## Ca2Ni2Zn [No. 71], neutral antisite Ca on the Zn sublattice, 40-atom supercell
rev-vdW-DF2 results
D(E) averaged from about 0.4 eV below to about 0.4 eV above EF: 0.523 states/eV per atom